Q: What does DFT-PBEsol give for orthorhombic CoNiSi2 (cobalt nickel silicide) [Pmm2] ((3,3) superlattice)?
A: The DOS within ~0.4 eV of EF is 0.410 states/eV per atom, the spin polarization near the Fermi level is -17.35 % and the max. atomic spin moment ms is 0.373 μB.